With r2SCAN + Kubo-Greenwood on PBEsol geometries, we obtain for randomly placed Si atoms on Co sites in Co in P63/mmc (3.1 per 100 lattice sites, begun with parallel moments, atoms at rest, averaged over directions) (remark: not checked against measurements; functionals differ widely on it; this functional tends to overestimate metals' moments) a spin-resolved residual resistivity for spin aligned with the starting magnetization of 20 μΩ·cm and a spin-down residual resistivity (spin antiparallel to the initial moments) of 86 μΩ·cm.
With LDA + Kubo-Greenwood on PBEsol geometries, we obtain for Co randomly substituted for Al in AlCo in Pm-3m (6.1 per 100 lattice sites, i.e. 12% of the Al sublattice, ferromagnetic initialization, static lattice, directionally averaged) (remark: not checked against measurements; the extrapolation to zero broadening is over 20% unsure) a spin-resolved residual resistivity for spin aligned with the starting magnetization of 130 μΩ·cm and a spin-down residual resistivity (spin antiparallel to the initial moments) of 410 μΩ·cm.